First-principles data

crystal, symmetry, system, method, remark, calculated band gap [eV]
GaAg3Pd4(100) surface, I4/mmm, 8.3 Å film, HSE06, -, 0.00
CrSc2H6, Fm-3m, -, HLE16, -, 0.55
Rh8Ru(100) surface, I4/mmm, 4.0 Å film, HSE06, -, 0.00
TaIr3, R-3m, -, rev-vdW-DF2, -, 0.00
AgSr2(001) surface, Pnma, 11.1 Å film, HISS, -, 0.00
GeSc2Te4, I-4m2, -, PBEsol, doubtful: it relaxed to a cell whose proportions differ from the given one's by over 8%, 0.07
AlGa6BN4As4, P1, -, r2SCAN, -, 0.00
BiCuSF2(110) surface, Cmcm, 14.7 Å film, AM05, -, 2.21
Pd7Pt3, C2/m, -, HSE06, -, 0.00
Sn4Pb4Se2Te5S, C2/m, -, CAM-B3LYP, -, 2.36
GdNaSe2(11-20) surface, R-3m, 8.3 Å film, PBEsol, -, 1.15
CuBaSb, P63/mmc, -, r2SCAN, -, 0.00